the study of adsorption in HSE06 (starting from r²SCAN's structures) predicts that a (11-23)-oriented rhombohedral Ti3N2 surface in No. 167 has a HSE06 adsorption energy of H of -1.23 eV. the study of adsorption in HSE06 (starting from r²SCAN's structures) gives the (112) surface of ZrCuGeAs in P4/nmm a HSE06 adsorption energy of H of -0.65 eV, a ΔE_ads(OH) at the HSE06 level of -1.321 eV and a HSE06 adsorption energy difference E_ads(H) − E_ads(OH) of 0.67 eV. the study of adsorption in HSE06 (starting from r²SCAN's structures) predicts that a (01-12)-oriented rhombohedral Hf5Sc3N8 surface in No. 166 (remark: on one of two sides that nearly tie) has a HSE06 adsorption energy of H of -0.60 eV, a HSE06 adsorption energy of S of -1.68 eV and a ΔΔE_ads(H − S) from HSE06 hybrid DFT of 1.09 eV. the study of adsorption in HSE06 (starting from r²SCAN's structures) gives the (101) surface of α-Ta5Si3 in I4/mcm a HSE06 adsorption energy of H of -1.173 eV. the study of adsorption in HSE06 (starting from r²SCAN's structures) gives a (010)-oriented orthorhombic InScTe3 surface in No. 36 (remark: at this coverage) a HSE06 adsorption energy of H of 1.34 eV. the study of adsorption in HSE06 (starting from r²SCAN's structures) gives a (010) slab of orthorhombic caesium thiocyanate (CsSCN) in No. 62 a HSE06 adsorption energy of H of 1.45 eV. the study of adsorption in HSE06 (starting from r²SCAN's structures) gives the (131) surface of Ta3NbCo2 in Fmm2 (remark: on one of two sides that nearly tie) a HSE06 adsorption energy of H of -1.19 eV, a ΔE_ads(CH3) at the HSE06 level of -0.28 eV and a HSE06 adsorption energy difference E_ads(H) − E_ads(CH3) of -0.91 eV. the study of adsorption in HSE06 (starting from r²SCAN's structures) gives the (100) surface of Cs2TiAs2O8 in Pnma a HSE06 adsorption energy of H of 0.00 eV.